Calculated properties

Calculations on TiPtCu2 (P2_1/m) with BLYP (remark: doubtful: the average over energy may be far from the value at the Fermi level itself, and can even change the other way) yield a density of states within about 0.4 eV of the Fermi level of 0.585 states/eV per atom.
Calculations on arsenic replacing manganese (11-fold site) in Mn2Ge (P6_3/mmc) (1 in 24) with DFT-PBEsol yield a substitution energy of 1.73 eV.
Calculations on a (001)-oriented surface of pyroxene CaZnGe2O6 (7.9 Å film) with DFT-PBEsol yield an electron affinity of 3.89 eV.
Calculations on a (101)-oriented surface of VPd5Cu4 (P4/mmm) (11.8 Å film) with DFT-HSE06 yield a density of states within about 0.2 eV of the Fermi level of 0.261 states/eV per atom, a spin polarisation near the Fermi level of 15.65 % and a largest spin moment on one atom of 2.191 μB.